Computed values

[DFT (PBEsol)] TiO2 (space group Pnma) (remark: without LO-TO splitting): highest phonon wavenumber at q = 0 (without LO–TO splitting) = 1006 cm^-1 [expt.: TiO2 (rutile, P42/mnm): highest zone-centre phonon = 826 cm⁻¹ (B2g, highest Raman-active mode)]
[PET-OMat-S (machine-learned potential)] ordered GeTe0.5S0.5 (space group P4/mmm): atomic volume = 24.0 Å³/atom